Q: What does r2SCAN meta-GGA give for B2 C2 Eu1 (space group I4/mcm)?
A: The formation energy from the elements is -0.5 eV atom⁻¹.

Q: What does r2SCAN meta-GGA give for Ba1 Ca1 O6 Zr2 (space group P4/mmm)?
A: The Ca quadrupolar coupling constant C_Q (absolute value) is 0.114 MHz, the max. NQR freq. (Ca) is 0.025 MHz, the V_zz(Zr) is -0.24 ×10²¹ V/m², the asymmetry parameter of the electric field gradient at Zr is 0.00, the Zr quadrupolar coupling constant C_Q (absolute value) is 1.02 MHz and the max. NQR freq. (Zr) is 0.305 MHz.